Simulation summary

compound & space group & system & method & remark & surface formation energy [J m⁻²] \\
\hline
AgMgPdY(110) slab & F-43m & 21.6 Å thin film & LDA & doubtful: it includes the strain energy of another functional's geometry & 1.29 \\
AgCu2Pd3(10-10) slab & P-3m1 & 7.1 Å thin film & HSE06 & doubtful: it includes the strain energy of another functional's geometry & 1.40 \\
CaCu4Zn4(101) slab & I4/m & 7.6 Å thin film & GGA-PBEsol & - & 1.25 \\
HfInScZn(110) slab & P4mm & 8.9 Å thin film & vdW-DF3-opt1 & doubtful: it includes the strain energy of another functional's geometry & 1.47 \\
Al4InPSb4(100) slab & I-4 & 4.8 Å thin film & GGA-PBEsol & - & 0.89 \\
Ge2Hf3(101) slab & P4/mbm & 9.7 Å thin film & SevenNet-l3i5 (machine-learned potential) & - & 1.72 \\
RuIr3 & R-3m & (10-10) surface, 7.8 Å film & SevenNet-0 (machine-learned potential) & - & 2.68 \\
CoSiZr(010) slab & Pnma & 3.8 Å thin film & HSE06 & doubtful: it includes the strain energy of another functional's geometry & 2.53 \\
Ca3La2(11-20) slab & R-3m & 5.6 Å thin film & BEEF-vdW & doubtful: it includes the strain energy of another functional's geometry & 0.70 \\
As3Ga2In(100) slab & C2 & 6.1 Å thin film & GGA-PBEsol & - & 0.67 \\
AuCa3Pt2(100) slab & Cmmm & 9.8 Å thin film & GGA-PBEsol & - & 0.72 \\
Ag2CdS2Se2Si(110) slab & Fmm2 & 11.3 Å thin film & GGA-PBEsol & - & 0.58 \\
CoMoNb2(110) slab & Fm-3m & 4.4 Å thin film & optPBE-vdW & doubtful: it includes the strain energy of another functional's geometry & 2.36 \\
Cu2MgPdSc4(11-20) slab & R-3m & 11.7 Å thin film & HSE12s & doubtful: it includes the strain energy of another functional's geometry & 1.23 \\
SSe5Sn5(100) slab & C2/m & 18.3 Å thin film & LDA & doubtful: it includes the strain energy of another functional's geometry & 0.73 \\
RbNaS & P4/nmm & (100) surface, 7.0 Å film & HSE06 & - & 0.39 \\